{"compound": "cubic ZnSe", "system": "interstitial Si (Si_i), at the chemical-potential limit giving the lowest formation energy, Δμ(Si) = 0 eV (elemental reference)", "method": "r2SCAN with HSE06 band edges", "remark": "a lower state may be missing; the guest may have taken a host atom's site; an unsure finite-size correction; not checked against measurements", "formation energy (charge +4, Fermi level at VBM) [eV]": 0.42}
{"compound": "As substituting for Si at the (011) twin boundary in MnP-type NiSi", "system": "substituting for Si 2.0 Å from the boundary plane, one solute atom per 0.66 nm²", "method": "DFT (r2SCAN)", "remark": "not checked against measurements", "impurity segregation energy with respect to a substitutional lattice site in bulk NiSi (negative if bound) [eV]": -0.09}
{"compound": "non-crystalline In–Ga–Zn oxide with [In]:[Ga]:[Zn] = 2:1:1", "system": "In atom (bonded to 6 O at 2.14 to 2.28 Å), quenched structure 2, no defects", "method": "r2SCAN with semicore states", "remark": "such values missed their lab check, which had only other elements; a learned potential made the glass", "¹¹⁵In quadrupole coupling C_Q (eQV_zz/h) [MHz]": 144}
{"compound": "reaction Ru(CH2CHCHCH2)(PhEt)* → Ru(CH2CHCHCH)(PhEt)* + H* on Ru(10-15)", "system": "PhEt: ethylbenzene", "method": "rev-vdW-DF2", "remark": "this method missed its lab check", "barrier height from the adsorbed reactant to the transition state [eV]": 0.67, "transition-state level on the energy profile, with the gas-phase reactant as zero [eV]": -3.84}
{"compound": "BaPt2", "space_group": "Fd-3m", "system": "r2SCAN structure", "method": "r2SCAN with spin–orbit coupling", "Fermi velocity averaged over the Fermi surface [×10⁵ m/s]": 4.52}
{"compound": "gaseous WCl", "system": "name: tungsten monochloride", "method": "ωB97X-D3(BJ)", "W–Cl distance [Å]": 2.280}
{"compound": "GaN in the NaCl (B1) structure containing 25% calcium and 25% titanium on the metal sites", "system": "0 GPa, Ga24Ca12Ti12N48 quasirandom supercell, single configuration", "method": "r2SCAN+rVV10", "cell volume per cation [Å^3]": 22.08}
{"compound": "reaction Ti(N(CH3)2)* → Ti(CH3NCH2)* + H* on Al-terminated Al3Ti(110)", "method": "harmonic transition-state theory on optB88-vdW//rev-vdW-DF2", "remark": "the same calculation in rev-vdW-DF2 missed its lab check on barriers; the barrier may be too low, as DFT didn't follow the whole path", "log10 of the backward rate constant in site⁻¹ s⁻¹ at 300 °C and unit coverages": 8.6}
{"compound": "W", "space_group": "Im-3m, No. 229", "system": "(4 3 -1) surface plane, stepped surface with (110) terraces, unreconstructed", "method": "r2SCAN+rVV10 on rescaled PBEsol geometries", "remark": "not checked against measurements", "E_surf [J/m²]": 4.12}
{"compound": "body-centered cubic Mo", "system": "single vacancy (v_Mo)", "method": "DFT (PBEsol)", "remark": "this method missed its lab check", "principal value of the isotropic elastic dipole tensor, P (positive = expansive) [eV]": -10.4}
{"compound": "gas-phase dissociative ionization e⁻ + SnHMe2 → SnHMe + CH3⁺ + 2 e⁻", "method": "ωB97M-V//ωB97X-D3(BJ)", "remark": "not checked against measurements", "thermodynamic threshold (T = 0 K) [eV]": 11.46}
{"compound": "adsorbate-free β-Ga2O3(010)", "system": "reaction Ga* + 3 HCl(g) + 2 pyridine(g) → Ga vacancy holding 3 H + GaCl3(py)2(g) (py = pyridine) at a top Ga atom (originally bonded to 3 O), periodic surface cell, 1.37 nm² in area", "method": "r2SCAN+rVV10", "remark": "not checked against measurements; the surface is metastable, as it has a lower form", "overall reaction energy per atom removed [eV]": -6.09}
{"compound": "aqueous HO2⁻ etch step that breaks the Si-O bond of the SiO2 model cluster Si(OH)2F-OSiH3 but not the etchant's O-O bond", "system": "3 additional explicit water molecules, 1 M etchant, associative mechanism", "method": "LC-ωPBE-D3(BJ)/SMD//B3LYP-D4", "remark": "this method missed its lab check; the change with temperature is unreliable", "decadic logarithm of the Eyring–Polanyi rate per bond in s⁻¹ at 80 °C with etchant at 1 mol dm⁻³": 2.4}
{"compound": "C2H4 adsorbed on silicon (100)-(2×1) with one NH2 and one H on every dimer, the NH2 groups lined up on the same side of the row", "system": "coverage 0.85 per nm², reacted: 2 of its C on 1 Si, inserted into a surface bond, and in the surface 1 Si-Si bond opened", "method": "RPBE-D3//r2SCAN+rVV10", "remark": "not checked against measurements; other products may be lower", "reactive adsorption energy relative to the gas-phase molecule (negative = exothermic) [eV]": -1.05}
{"compound": "boron-doped GaN, hexagonal BN-like polymorph with planarity enforced, 16.7% cation-site doping", "system": "epitaxially strained to the (0001) plane of the wurtzite phase at +1% biaxial strain, single Ga40B8N48 SQS", "method": "r2SCAN+rVV10", "effective CN of Ga": 3.3, "mean bond length at Ga sites [Å]": 1.885, "effective CN of B": 2.9, "mean bond length at B sites [Å]": 1.496, "effective CN of N": 2.5, "mean bond length at N sites [Å]": 1.725}
{"compound": "cyclo[C(CHCH2)CHCHCHCH]* + O* → cyclo[C(CHCH)CHCHCHCH]* + OH* on Ir(211)", "method": "rev-vdW-DF2", "TS C···H distance (bond cleavage) [Å]": 1.42, "r(H···O) of the newly forming bond in the transition structure [Å]": 1.22, "magnitude of the imaginary frequency at the transition state in the rigid-slab approximation [1/cm]": 1457, "net adsorbate charge at the transition state from Bader analysis [e]": -0.88, "ZPE(TS) − ZPE(reactant state) [eV]": -0.19}
{"compound": "hydroxylated (101) surface of α-cristobalite SiO2, 4.9 OH nm⁻², all single silanols", "system": "reaction Hf-O-H* + Ti(OMe)4 → Hf-O-Ti(OMe)3* + MeOH (next cycle's ligand exchange; following O-H* + HfCl4 → O-HfCl3* + HCl and then O-HfCl3* + H2O → O-HfCl2(OH)* + HCl and then O-HfCl2(OH)* + H2O → O-HfCl(OH)2* + HCl and then O-HfCl(OH)2* + H2O → O-Hf(OH)3* + HCl; the grafted Hf is bonded to one O and one OH of the surface), slab model with a 1.63 nm² lateral cell", "method": "r2SCAN+rVV10", "Ti–O distance for the bond formed in the reaction, in the product [Å]": 1.79}
{"compound": "electron attachment to an isolated SiH(NH2)3 molecule with dissociation into neutral SiH(NH2)2 and the NH2⁻ anion", "method": "CCSD(T)//ωB97X-D3(BJ)", "remark": "not checked against measurements", "thermodynamic threshold (T = 0 K) [eV]": 4.03}
{"compound": "MoO2(NH)Cl2* → MoO2Cl2* + NH* on the Mo/N-terminated β-Mo2N(001) surface", "method": "optB88-vdW//rev-vdW-DF2", "remark": "the same calculation in rev-vdW-DF2 missed its lab check", "barrier height from the adsorbed reactant to the transition state [eV]": 1.33}
{"compound": "(10-10)-oriented β-Si3N4 with surface concentrations of 4.5 × 10¹⁴ NH2/cm² and 4.5 × 10¹⁴ NH/cm²", "system": "O atom (bonded to N and Si of the surface; accepting 2 H bonds from N) of reacted atomic O (turned into H2NO (with NH2 from the slab, on Si)), adsorbate coverage of 0.76 per nm²", "method": "HSE06 ΔSCF on r2SCAN+rVV10 geometries", "remark": "its lab check passed, but had no case like this; other products may be lower", "O 1s BE (vs. E_vac of the adsorbate-free surface, one-point calibration to experiment) [eV]": 536.87}
{"compound": "amorphous InGaZnO4 cooled from the melt at 270 K/ps", "system": "O atom (bonded to 1 In and 3 Ga; 3.17 Å from the defect) at an O vacancy (charge +2; the missing O was bonded to 1 In and 2 Ga; nearest metals Ga at 2.1 Å, In at 2.2 Å, Ga at 2.4 Å, Zn at 3.0 Å and Ga at 3.0 Å)", "method": "LAK on r2SCAN geometries", "remark": "such values missed their lab check; a learned potential made the glass; includes a lasting rearrangement of the glass", "¹⁷O C_Q [MHz]": -2.82}
{"compound": "the reaction CH3C(CH2)NH2* → CH3C(CH)NH2* + H* on Rh(111)", "method": "harmonic transition-state theory on optB88-vdW//rev-vdW-DF2", "remark": "the same calculation in rev-vdW-DF2 missed its lab check on barriers", "log10 of the forward rate coefficient in s⁻¹ at 200 °C": 9.0, "log10 of the forward rate coefficient in s⁻¹ at 300 °C": 9.7, "log10 of the forward rate coefficient in s⁻¹ at 400 °C": 10.2, "log10 of the backward rate constant in site⁻¹ s⁻¹ at 300 °C and unit coverages": 7.8, "reactive sticking coefficient at 300 °C (log10)": 0.0}
{"compound": "the aqueous cleavage of the Ta-O bond of TaO(OH)2-OTaO(OH)2 (a cluster model of Ta2O5) by H2O2 (keeping its O-O bond)", "system": "3 further explicit waters, etchant at 1 mol/L, an alternative to the lowest path found, a path on which the metal first binds the new group", "method": "r2SCAN-D4/SMD//B3LYP-D4", "remark": "this method missed its lab check; the metal has fewer neighbors than in many solids, so may react far more easily than its film; the metal may hold too few waters; ωB97M-V's barriers on metals are below measured ones; forms with a further bridge, which can be much lower, were left out", "ΔG‡ at 25 °C (maximum rise in G from the reactants or any prior minimum) [kJ mol⁻¹]": 64.8}
{"compound": "single Cu adatom on clean tetragonal W2N(001) (β-Mo2N structure)", "method": "r2SCAN+rVV10", "remark": "this method missed its lab check on barriers; the program warned about an electronic state; the slab's magnetism may be an artefact; the surface is metastable, as it has a lower form", "hopping barrier along the easiest diffusion direction [eV]": 1.090, "Ed (hopping, second easiest direction) [eV]": 1.119}